DFT results

Q: What does DFT-r2SCAN give for an O atom (bonded to 1 In, 1 Ga and 1 Zn; 3.32 Å from the defect) at an O vacancy holding one H (charge +1; as H on metal; the missing O was bonded to 2 In, 1 Ga and 1 Zn; nearest metals Ga at 1.8 Å, Zn at 2.2 Å, In at 2.6 Å, In at 2.8 Å and Ga at 3.3 Å) in a-InGaZnO$_4$ obtained at a quenching rate of 270 K ps⁻¹ (remark: not checked against measurements; a learned potential made the glass; without the cell's charged background, about 0.2 eV higher per unit of positive charge; with the core hole its sign may differ)?
A: The initial-state ΔBE(O 1s) vs. the O mean in the defect-free film is -0.01 eV and the defect-induced initial-state shift in the O 1s binding energy of the same atom is 0.05 eV.